Calculated properties

1. HLiO5PSn (P-1): r2SCAN meta-GGA mean atomic volume 11.9 Å³ per atom